Computed values

GGA-PBEsol gives Fe<sub>5</sub>ZnO<sub>8</sub> (F-43m) (-0.5% axial strain in the [111] direction) (remark: not the ground state) a V/N of 9.4 Å3/atom.